DFT results

Q: What does r2SCAN+rVV10 on rescaled r2SCAN geometries give for one H atom captured by the Ta monovacancy in tantalum disilicide (P6222, #180) (remark: not checked against measurements)?
A: The log₁₀ c_v for 50% H trapping at 100 °C (c_v in vacancies per host atom) is -8.8, the log₁₀ c_v for 50% H trapping at 400 °C (c_v in vacancies per host atom) is -5.3 and the log₁₀ c_v for 50% H trapping at 800 °C (c_v in vacancies per host atom) is -3.6.